First-principles data

* D022 TaNi3 in I4/mmm, -2.4% biaxial strain in the (001) plane: PET-OMat-S (machine-learned potential) lowest zone-centre optic mode frequency (negative when imaginary) 143.1 1/cm